DFT results

Crystal	Symmetry	Case	Method	Substitutional energy [eV]
monoclinic PtCuZn3	C2/c	point defect Cd_Cu, 1 in every 6 substituted	HSE	0.43